Computed values

Crystal; Theory; Remark; Result
step Si3H8* + F* → SiH3SiH2SiH2* + HF* on the Si-terminated (111) facet of the C54 phase of TiSi2; rev-vdW-DF2; -; "transition-state Si–H bond length for the bond being broken 1.93 Å; H–F distance in the transition state, forming bond 1.17 Å; magnitude of the imaginary vibrational wavenumber at the saddle point, slab kept rigid 858 cm^-1; net adsorbate charge at the transition state from Bader analysis -0.74 e; ZPE difference between transition state and initial state -0.06 eV"
Si3H8* dissociation to SiH3SiH2SiH2* + H* on Ni-terminated δ-Ni2Si(100) (cell axes ordered b < a < c); rev-vdW-DF2; "the barrier may be too low, as DFT didn't follow the whole path; it probably has a faster way to split"; "transition-state Si–H bond length for the bond being broken 2.10 Å; magnitude of the imaginary vibrational wavenumber at the saddle point, slab kept rigid 395 cm^-1; net adsorbate charge at the transition state from Bader analysis 0.20 e; ZPE difference between transition state and initial state -0.04 eV"
the reaction SiH2* → SiH* + H* on Ru(10-11); rev-vdW-DF2; -; "transition-state Si–H bond length for the bond being broken 2.37 Å; magnitude of the imaginary vibrational wavenumber at the saddle point, slab kept rigid 288 cm^-1; net adsorbate charge at the transition state from Bader analysis 0.35 e; ZPE difference between transition state and initial state -0.05 eV"
the reaction SiH3I* → SiH2I* + H* on Si-terminated Mo3Si(110); rev-vdW-DF2; it probably has a faster way to split; "transition-state Si–H bond length for the bond being broken 2.28 Å; magnitude of the imaginary vibrational wavenumber at the saddle point, slab kept rigid 493 cm^-1; net adsorbate charge at the transition state from Bader analysis -0.54 e; ZPE difference between transition state and initial state -0.06 eV"
dissociation of adsorbed SiHCH3 into SiCH3* and H* on Si-terminated NbSi2(10-12); rev-vdW-DF2; -; "transition-state Si–H bond length for the bond being broken 1.97 Å; magnitude of the imaginary vibrational wavenumber at the saddle point, slab kept rigid 402 cm^-1; net adsorbate charge at the transition state from Bader analysis -0.31 e; ZPE difference between transition state and initial state -0.05 eV"
decomposition of adsorbed cyclo[CH(SiH)CHCHCHCH] to adsorbed cyclo[CH(Si)CHCHCHCH] and adsorbed H on Si-terminated RhSi(011) (MnP structure type, cell axes b < a < c); rev-vdW-DF2; -; "transition-state Si–H bond length for the bond being broken 2.14 Å; magnitude of the imaginary vibrational wavenumber at the saddle point, slab kept rigid 629 cm^-1; net adsorbate charge at the transition state from Bader analysis -0.68 e; ZPE difference between transition state and initial state -0.08 eV"
loss of one H atom from adsorbed SiH(CH3)2 to the Ni(111) surface, leaving Si(CH3)2* and H*; rev-vdW-DF2; -; "transition-state Si–H bond length for the bond being broken 1.95 Å; magnitude of the imaginary vibrational wavenumber at the saddle point, slab kept rigid 317 cm^-1; net adsorbate charge at the transition state from Bader analysis 0.35 e"
SiH3F* → SiH2F* + H* on the Mo/Si-terminated (110) surface of tetragonal MoSi2; rev-vdW-DF2; it probably has a faster way to split; "transition-state Si–H bond length for the bond being broken 2.39 Å; magnitude of the imaginary vibrational wavenumber at the saddle point, slab kept rigid 109 cm^-1; net adsorbate charge at the transition state from Bader analysis -0.51 e; ZPE difference between transition state and initial state -0.03 eV"
surface reaction Si2H6* + F* → SiH3SiH2* + HF* on the Ru/Si-terminated (110) surface of CsCl-type RuSi; rev-vdW-DF2; -; "transition-state Si–H bond length for the bond being broken 2.28 Å; H–F distance in the transition state, forming bond 1.41 Å; magnitude of the imaginary vibrational wavenumber at the saddle point, slab kept rigid 905 cm^-1; net adsorbate charge at the transition state from Bader analysis 0.03 e; ZPE difference between transition state and initial state -0.10 eV"
decomposition of adsorbed cyclo[CH(SiH3)CHCHCHCH] into the adsorbates cyclo[CH(SiH2)CHCHCHCH] and H on ScSi(010) terminated by Sc and Si (unit cell with c < a < b); rev-vdW-DF2; the program warned about an electronic state; "transition-state Si–H bond length for the bond being broken 2.65 Å; magnitude of the imaginary vibrational wavenumber at the saddle point, slab kept rigid 427 cm^-1; net adsorbate charge at the transition state from Bader analysis -1.33 e; ZPE difference between transition state and initial state -0.07 eV"
SiH2N(C(CH3)(NCH(CH3)2))(CH(CH3)2)* → SiHN(C(CH3)(NCH(CH3)2))(CH(CH3)2)* + H* on Si-terminated CoSi2(111); rev-vdW-DF2; -; "transition-state Si–H bond length for the bond being broken 1.94 Å; magnitude of the imaginary vibrational wavenumber at the saddle point, slab kept rigid 258 cm^-1; net adsorbate charge at the transition state from Bader analysis -0.41 e; ZPE difference between transition state and initial state -0.06 eV"
conversion of surface-bound SiH3OC(CH3)(CHC(CH3)(O)) to surface-bound SiH2OC(CH3)(CHC(CH3)(O)) plus one H adatom on the silicon-terminated (011) face of IrSi (b the shortest axis, c the longest); rev-vdW-DF2; "the saddle has no imaginary mode on a rigid slab; it probably has a faster way to split; the saddle is mainly another motion than the bond's breaking"; "transition-state Si–H bond length for the bond being broken 1.55 Å; net adsorbate charge at the transition state from Bader analysis -0.85 e; ZPE difference between transition state and initial state 0.00 eV"
loss of one H atom from adsorbed SiH2 to the Mo(111) surface, leaving SiH* and H*; rev-vdW-DF2; -; "transition-state Si–H bond length for the bond being broken 1.82 Å; magnitude of the imaginary vibrational wavenumber at the saddle point, slab kept rigid 461 cm^-1; net adsorbate charge at the transition state from Bader analysis -0.72 e; ZPE difference between transition state and initial state -0.04 eV"
loss of one H atom from adsorbed SiHF to the Rh(211) surface, leaving SiF* and H*; rev-vdW-DF2; -; "transition-state Si–H bond length for the bond being broken 2.05 Å; magnitude of the imaginary vibrational wavenumber at the saddle point, slab kept rigid 576 cm^-1; net adsorbate charge at the transition state from Bader analysis 0.51 e; ZPE difference between transition state and initial state 0.02 eV"
the reaction Si3H8* → SiH3SiHSiH3* + H* on Ni/Si-terminated NiSi(010) (axes b < a < c); rev-vdW-DF2; further bonds break past the saddle; "transition-state Si–H bond length for the bond being broken 2.22 Å; magnitude of the imaginary vibrational wavenumber at the saddle point, slab kept rigid 512 cm^-1; net adsorbate charge at the transition state from Bader analysis 0.14 e; ZPE difference between transition state and initial state -0.07 eV"
elementary step SiH3* → SiH2* + H* at the Si/Ti-terminated (0001) surface of Ti5Si3; rev-vdW-DF2; the program warned about an electronic state; "transition-state Si–H bond length for the bond being broken 2.02 Å; magnitude of the imaginary vibrational wavenumber at the saddle point, slab kept rigid 585 cm^-1; net adsorbate charge at the transition state from Bader analysis -1.12 e; ZPE difference between transition state and initial state -0.06 eV"